Calculated properties

According to r2SCAN+rVV10, the reaction CoCp2 → Co(C5H5)* + C5H5* (dissociative adsorption) on bare Si(100) surface with buckled (asymmetric) dimers ordered p(2×2) (1.18 nm² cell) has a ZPE correction to the adsorption energy of the unreacted adsorbed state of 0.07 eV.
According to r2SCAN+rVV10, the reaction O-AlMe2* + glycol → O-AlMe(OCH2CH2OH)* + CH4 (co-reactant's ligand exchange; following O-H* + AlMe3 → O-AlMe2* + CH4; the grafted Al is bonded to one O and one OH of the surface) on α-cristobalite SiO2(101) with 4.9 single silanols per nm² (1.63 nm² cell) (remark: includes a rearrangement of the surface) has a ZPE correction to the pre-reaction adsorption energy of -0.01 eV.